DFT results

r2SCAN+rVV10 with HSE06 band edges run on Al(100)/CaHI(001) interface (remark: this method failed a lab check: a barrier's change between two metals on one substrate) finished: n-type barrier height = 1.35 eV, p-type barrier height = 2.56 eV